Simulation summary

compound, symmetry, case, method, computed smallest direct gap [eV]
ZrNH, F-43m, "(110) surface, 5.3 Å film", DFT-HSE06, 1.970